Calculated properties

* Pca2₁ Hf$_{0.5}$Zr$_{0.5}$O$_{2}$, film orientation (111), biaxial strain 0%, one Hf$_{16}$Zr$_{16}$O$_{64}$ SQS, switching path: uniform, polar ↔ spacer layer swap: DFT-PBEsol (remark: not checked against measurements) spontaneous polarization (half the charge switched along c) 54.5 μC/cm²
* B-substituted wurtzite AlN (4.17% cation-site substitution), (0001)-oriented film at -3% epitaxial strain, biaxial, one Al$_{46}$B$_{2}$N$_{48}$ special quasirandom structure, uniform switching through the hexagonal layered (h-BN-type) phase: DFT-PBEsol spontaneous polarization (half the charge switched along c) 151.1 μC/cm²
* Y-substituted wurtzite Al$_{0.67}$Sc$_{0.33}$N (8.33% cation-site substitution), (0001)-oriented film at 0% epitaxial strain, biaxial, one Al$_{28}$Sc$_{16}$Y$_{4}$N$_{48}$ special quasirandom structure, uniform switching through the hexagonal layered (h-BN-type) phase: r2SCAN+rVV10 spontaneous polarization (half the charge switched along c) 101.5 μC/cm², mean travel of the anions relative to the cations 1.006 Å, effective charge of an anion over its travel -3.03 e
* polar orthorhombic (Pca21) Hf0.25Zr0.75O2, stress-free, one quasi-random Zr24Hf8O64 cell, uniform polarization reversal with the polar and spacer layers swapping roles: DFT (LDA) (remark: not checked against measurements) spontaneous polarization (half the charge switched along c) 56.5 μC/cm²
* Gd-substituted wurtzite GaN (16.7% cation-site substitution), (0001)-oriented film at -1% epitaxial strain, biaxial, one Ga$_{40}$Gd$_{8}$N$_{48}$ special quasirandom structure, uniform switching through the hexagonal layered (h-BN-type) phase: DFT-PBEsol spontaneous polarization (half the charge switched along c) 125.2 μC/cm²
* Ga-substituted wurtzite Al$_{0.83}$Sc$_{0.17}$N (16.7% cation-site substitution), zero external stress, single Al$_{32}$Sc$_{8}$Ga$_{8}$N$_{48}$ SQS cell, concerted ferroelectric switching via layered hexagonal geometry: DFT (LDA) spontaneous polarization (half the charge switched along c) 126.1 μC/cm²
* Ga-substituted wurtzite Al$_{0.83}$Sc$_{0.17}$N (8.33% cation-site substitution), zero external stress, single Al$_{36}$Sc$_{8}$Ga$_{4}$N$_{48}$ SQS cell, concerted ferroelectric switching via layered hexagonal geometry: DFT-PBEsol spontaneous polarization (half the charge switched along c) 123.3 μC/cm²
* wz-GaN:Sc (16.7 at.% of cations) with Sc in unbroken [0001] columns, Ga$_{40}$Sc$_{8}$N$_{48}$ cell at zero stress, uniform ferroelectric switching through the h-BN-like structure: DFT-PBEsol spontaneous polarization (half the charge switched along c) 125.4 μC/cm²
* Y-substituted wurtzite Al$_{0.75}$Sc$_{0.25}$N (12.5% cation-site substitution), zero external stress, single Al$_{30}$Sc$_{12}$Y$_{6}$N$_{48}$ SQS cell, concerted ferroelectric switching via layered hexagonal geometry: DFT (LDA) spontaneous polarization (half the charge switched along c) 101.4 μC/cm²
* Y-substituted wurtzite Al$_{0.75}$Sc$_{0.25}$N (8.33% cation-site substitution), (0001)-oriented film at -1% epitaxial strain, biaxial, one Al$_{32}$Sc$_{12}$Y$_{4}$N$_{48}$ special quasirandom structure, uniform switching through the hexagonal layered (h-BN-type) phase: r2SCAN+rVV10 spontaneous polarization (half the charge switched along c) 115.1 μC/cm², mean travel of the anions relative to the cations 1.125 Å, effective charge of an anion over its travel -2.97 e
* Sc-substituted wurtzite AlN (41.7% cation-site substitution), (0001)-oriented film at +1% epitaxial strain, biaxial, one Al$_{28}$Sc$_{20}$N$_{48}$ special quasirandom structure, uniform switching through the hexagonal layered (h-BN-type) phase: DFT-PBEsol spontaneous polarization (half the charge switched along c) 87.4 μC/cm²
* wurtzite ZnO with Mg on 33.3% of the cation sites, (0001) film at -2% biaxial strain, one quasi-random Zn32Mg16O48 cell, uniform polarization reversal through the layered hexagonal structure: DFT-r2SCAN spontaneous polarization (half the charge switched along c) 90.9 μC/cm²
* wurtzite-structure GaN, ε = +3% (biaxial), (0001) film, collective wurtzite-to-wurtzite inversion via the layered-hexagonal geometry: r2SCAN+rVV10 spontaneous polarization (half the charge switched along c) 123.4 μC/cm², mean travel of the anions relative to the cations 1.186 Å, effective charge of an anion over its travel -3.07 e
* Sc-substituted wurtzite GaN (66.7% cation-site substitution), zero external stress, single Sc$_{32}$Ga$_{16}$N$_{48}$ SQS cell, concerted ferroelectric switching via layered hexagonal geometry: r2SCAN+rVV10 spontaneous polarization (half the charge switched along c) 38.2 μC/cm², mean travel of the anions relative to the cations 0.346 Å, effective charge of an anion over its travel -3.48 e
* O-doped wurtzite Al$_{0.75}$Sc$_{0.25}$N with O on 12.5% of anion sites and charge-compensating vacancies on 4.17% of cation sites, zero external stress, single Al$_{34}$Sc$_{12}$N$_{42}$O$_{6}$ SQS cell, concerted ferroelectric switching via layered hexagonal geometry: DFT (LDA) spontaneous polarization (half the charge switched along c) 106.3 μC/cm²
* Y-substituted wurtzite GaN (4.17% cation-site substitution), zero external stress, single Ga$_{46}$Y$_{2}$N$_{48}$ SQS cell, concerted ferroelectric switching via layered hexagonal geometry: r2SCAN+rVV10 spontaneous polarization (half the charge switched along c) 131.3 μC/cm², mean travel of the anions relative to the cations 1.273 Å, effective charge of an anion over its travel -2.97 e
* wurtzite GaN with Sc on 33.3% of the cation sites, (0001) film at +3% biaxial strain, one quasi-random Ga32Sc16N48 cell, uniform polarization reversal through the layered hexagonal structure: r2SCAN+rVV10 spontaneous polarization (half the charge switched along c) 99.2 μC/cm², mean travel of the anions relative to the cations 0.977 Å, effective charge of an anion over its travel -3.17 e
* B-substituted wurtzite GaN (12.5% cation-site substitution), zero external stress, single Ga$_{42}$B$_{6}$N$_{48}$ SQS cell, concerted ferroelectric switching via layered hexagonal geometry: DFT-r2SCAN spontaneous polarization (half the charge switched along c) 140.3 μC/cm²
* Y-substituted wurtzite GaN (16.7% cation-site substitution), (0001)-oriented film at -2% epitaxial strain, biaxial, one Ga$_{40}$Y$_{8}$N$_{48}$ special quasirandom structure, uniform switching through the hexagonal layered (h-BN-type) phase: DFT (LDA) spontaneous polarization (half the charge switched along c) 132.7 μC/cm²
* Gd-substituted wurtzite Ga$_{0.75}$Sc$_{0.25}$N (2.08% cation-site substitution), zero external stress, single Ga$_{35}$Sc$_{12}$GdN$_{48}$ SQS cell, concerted ferroelectric switching via layered hexagonal geometry: DFT (LDA) spontaneous polarization (half the charge switched along c) 122.1 μC/cm²
* wurtzite ZnO with Mg on 66.7% of the cation sites, (0001) film at +1% biaxial strain, one quasi-random Mg32Zn16O48 cell, uniform polarization reversal through the layered hexagonal structure: DFT (LDA) spontaneous polarization (half the charge switched along c) 74.4 μC/cm²
* Sc-substituted wurtzite GaN (41.7% cation-site substitution), (0001)-oriented film at -2% epitaxial strain, biaxial, one Ga$_{28}$Sc$_{20}$N$_{48}$ special quasirandom structure, uniform switching through the hexagonal layered (h-BN-type) phase: DFT-r2SCAN spontaneous polarization (half the charge switched along c) 122.3 μC/cm²
* Sc-substituted wurtzite AlN (50% of all cation sites) with substitution limited to every second c-plane cation layer, Al$_{24}$Sc$_{24}$N$_{48}$ cell at zero stress, uniform ferroelectric switching through the h-BN-like structure: DFT-PBEsol spontaneous polarization (half the charge switched along c) 103.4 μC/cm²
* Sc-substituted wurtzite AlN (25% cation-site substitution), (0001)-oriented film at -3% epitaxial strain, biaxial, one Al$_{36}$Sc$_{12}$N$_{48}$ special quasirandom structure, uniform switching through the hexagonal layered (h-BN-type) phase: DFT-PBEsol spontaneous polarization (half the charge switched along c) 133.7 μC/cm²